The reaction SiH3* + H* → SiH2* + H2(g) (elimination from an adsorbed fragment; the group's H leaves with the other site's H) at two neighbouring atoms of a step's edge (Si-SiH3 and Si-H) on H-covered 4H-SiC(000-1) with bilayer steps, apart from the reacting sites (2.62 nm² cell) was studied in HSE06-D3(BJ)//r2SCAN+rVV10 (remark: not checked against measurements), where its reaction energy with products at infinite separation equals 1.51 eV, its reaction energy to the adsorbed products, before desorption equals 1.42 eV and its energy of desorption of the gaseous product equals 0.08 eV.

Within rev-vdW-DF2, the reaction Mo((CH3)3CNH)N* → Mo((CH3)3CN)N* + H* on Mo/N-terminated β-Mo2N(001) (remark: this method puts whole depositions too far uphill; the program warned about an electronic state) is found to have a ΔE of reaction with adsorbates at infinite separation of -0.17 eV.

The reaction OH* + H2 → H* + H2O on OH-terminated a-WO3 (4.1 OH/nm²) as a model for tungsten native oxide (1.46 nm² cell) was studied in HSE06-D3(BJ)//r2SCAN+rVV10 (remark: not checked against measurements; one patch of a glass that a learned potential made), where its overall energy change of reaction from isolated reactants to isolated products equals 0.98 eV.

Within optB88-vdW//rev-vdW-DF2, the dissociation of adsorbed CpH into adsorbed Cp and H on Hf/N-terminated HfN(100) (remark: not checked against measurements; the program warned about an electronic state) is found to have a ΔE of reaction with adsorbates at infinite separation of -0.63 eV.

Within rev-vdW-DF2, the reaction CN* → C* + N* on W(110) (remark: not checked against measurements) is found to have a ΔE of reaction with adsorbates at infinite separation of -0.63 eV.

Within rev-vdW-DF2, the bond-breaking step that turns adsorbed AlH3F into adsorbed AlH2F plus hydrogen adatom on Al/Rh-terminated RhAl(110) (remark: this method puts whole depositions too far uphill) is found to have a ΔE of reaction with adsorbates at infinite separation of -0.31 eV.

SiHOC(CH3)(CHC(CH3)(O))* → SiOC(CH3)(CHC(CH3)(O))* + H* on Cu(111) was studied in RPBE//rev-vdW-DF2 (remark: not checked against measurements), where its ΔE of reaction with adsorbates at infinite separation equals -0.01 eV.

Within rev-vdW-DF2, the reaction CNH* → NH* + C* on Al-terminated Al3Ti(110) (remark: not checked against measurements) is found to have a ΔE of reaction with adsorbates at infinite separation of -0.89 eV.

Within r2SCAN+rVV10//rev-vdW-DF2, SiH2OC(CH3)(CHC(CH3)(O))* → SiHOC(CH3)(CHC(CH3)(O))* + H* on Mo(111) (remark: not checked against measurements) is found to have a ΔE of reaction with adsorbates at infinite separation of -0.23 eV.

The reaction [C6H6N]* + Ru(EtCp)2 → EtCp* + [C6H6N]Ru(EtCp) (Ru(EtCp)2 = bis(ethylcyclopentadienyl)ruthenium) at a full inhibitor layer of aniline (bound by aniline + OH* → C6H6N* + H2O; 3.6 per nm²), less one molecule per cell, on wurtzite-structure (B4) CoO(0001) with 5.7 bridging OH per nm², standing in for the native oxide of cobalt (1.40 nm² cell) was studied in HSE06-D3(BJ)//r2SCAN+rVV10 (remark: not checked against measurements), where its overall energy change of reaction from isolated reactants to isolated products equals 3.29 eV.

The reaction Ru(cymene)(chd) → Ru(cymene)* + chd (Ru(cymene)(chd) = (1,3-cyclohexadiene)(p-cymene)ruthenium) on a-Si3N4 with 4.3 NH2/nm² and 4.3 NH/nm² (1.16 nm² cell) was studied in optB88-vdW//r2SCAN+rVV10 (remark: not checked against measurements; its edge-sharing tetrahedra may be unusually reactive; one patch of a glass that a learned potential made; the slab has a lower form), where its reaction energy from the separated reactants to the adsorbed products equals 1.50 eV, its overall energy change of reaction from isolated reactants to isolated products equals 2.07 eV, its ΔE, separated reactants → separated products, annealed surface equals 1.25 eV and its energy required to desorb the gaseous product equals 0.57 eV.

The etch step (*Si)GeF3 + F(g) → *Si• + GeF4(g) (F• breaking the last Ge-Si back bond, from the Ge side; once the site has reacted with 2 F2; Ge in place of the reacting Si atom) on Si(100)-(2×1) passivated with one F per dimer atom (two per dimer) (1.18 nm² cell) was studied in r2SCAN+rVV10 (remark: not checked against measurements; its electronic state is in doubt), where its reaction energy to the adsorbed products, referenced to the separated reactants, excluding desorption equals -3.31 eV and its ΔE_des of the gaseous product equals 0.60 eV.

Within RPBE//r2SCAN+rVV10, the reaction butanal → C4H7O* + H* (by C-H scission) on clean (001) surface of C54-TiSi2 (1.57 nm² cell) (remark: not checked against measurements; other bonds change too; the slab has a lower form) is found to have an E(adsorbed products) − E(separated reactants), with the surface annealed of -0.60 eV.

the *Ta(CH3)(NH)Cl2 + *H → *Ta(NH)Cl2 + *CH4 step over N-terminated ε-phase TaN(10-11) was studied in r2SCAN+rVV10//rev-vdW-DF2 (remark: this method puts whole depositions too far uphill), where its ΔE of reaction with adsorbates at infinite separation equals 0.32 eV.

The etch step *RuO3 + *Cl → RuO3Cl(g) (the Ru is an adatom, and takes Cl from the terrace) on Ru(0001) with 6.0 Cl per nm² on its terrace (1.01 nm² cell) was studied in rev-vdW-DF2//r2SCAN+rVV10 (remark: not checked against measurements), where its ΔE_reaction (product adsorbed, most stable form found) equals 0.40 eV.

The reaction Si-N + HF → Si-F + H-N of one molecule with one Si-N bond in amorphous Si4O5N2 network (lowest found in a search over such bonds) was studied in r2SCAN on r2SCAN+rVV10 geometries (remark: the same calculation in r2SCAN+rVV10 missed its lab check on reaction energies; a learned potential made the glass), where its reaction energy ΔE referenced to the isolated molecule and the bare glass, negative if favorable equals -2.79 eV.

Within r2SCAN+rVV10, the reaction O-H* + B2H6 → O-B2H5* + H2 (first ligand exchange) on α-cristobalite SiO2(101) with 4.9 single silanols per nm² (1.63 nm² cell) (remark: not checked against measurements; other bonds change too) is found to have a reaction energy after desorption of the gaseous product, relative to the separated reactants of 0.06 eV, a reaction energy to the adsorbed product state, referenced to the separated reactants, before desorption of 0.00 eV and an energy of desorption of the gaseous product of 0.06 eV.

Within rev-vdW-DF2 on r2SCAN+rVV10 geometries, the reaction Si-C + H2 → Si-H + H-C of one molecule with one Si-C bond in hydrogenated amorphous silicon carbonitride (SiCN:H) with 39% H (modelled as Si36N22C28H54) (lowest found in a search over such bonds) (remark: the same calculation in r2SCAN+rVV10 missed its lab check on reaction energies; the glass is a bond-switching model) is found to have a reaction energy ΔE referenced to the isolated molecule and the bare glass, negative if favorable of -1.02 eV.

Within optB88-vdW//rev-vdW-DF2, the reaction SiHI2* → SiHI* + I* on Mo/Si-terminated tetragonal MoSi2(110) (remark: not checked against measurements) is found to have a ΔE of reaction with adsorbates at infinite separation of 0.12 eV.

Within rev-vdW-DF2, NH2NH* → NH2* + NH* on Rh(211) (remark: not checked against measurements) is found to have a ΔE of reaction with adsorbates at infinite separation of -1.54 eV.

Within rev-vdW-DF2//r2SCAN+rVV10, the reaction Cl* + H* → HCl(g) (recombinative desorption) at two top atoms that surface each other across a trough (Ga-Cl and N-H) on otherwise clean GaN(10-10) (1.32 nm² cell) (remark: not checked against measurements) is found to have a reaction energy with products at infinite separation of 2.62 eV.

Within rev-vdW-DF2, the reaction CH2CHCHCH2* → CH2CHCHCH* + H* on Al-terminated θ-CuAl2(001) (remark: not checked against measurements) is found to have a ΔE of reaction with adsorbates at infinite separation of 0.49 eV.

dissociation of adsorbed SiCl3CH3 into adsorbed SiCl2CH3 and an adsorbed Cl atom on Si-terminated IrSi(011) (axes b < a < c) was studied in r2SCAN+rVV10//rev-vdW-DF2 (remark: not checked against measurements), where its ΔE of reaction with adsorbates at infinite separation equals -1.83 eV.

the reaction Ni(EtCp)* + H* → Ni* + EtCpH* on Al/Ni-terminated NiAl(110) (EtCpH: 1-ethylcyclopentadiene) was studied in RPBE//rev-vdW-DF2 (remark: this method puts whole depositions too far uphill), where its ΔE of reaction with adsorbates at infinite separation equals 1.71 eV.